First-principles data

At the r2SCAN, harmonic level, WNiB2 (tungsten nickel boride) (space group P21/m) shows a ⟨F⟩_Ni (r²SCAN) of 96 N/m.
At the r2SCAN, harmonic level, Sc2NiAs (scandium nickel arsenide) (space group Amm2) shows a ⟨F⟩_Ni (r²SCAN) of 78 N/m.